LaAlTa₂O₈ in Cm / AM05 (remark: doubtful: it includes the strain energy of another functional's geometry) / formation energy per atom -2.9 eV per atom